Simulation summary

At the r2SCAN meta-GGA level, Zr$_4$Fe$_2$Pt$_2$Sb$_3$As [C2] shows an energy of mixing ΔE$_{mix}$ (reference states: Zr$_2$FePtSb$_2$ and Zr$_2$FePtAs$_2$, both in space group I$\bar{4}$2d) of 15.19 meV atom⁻¹.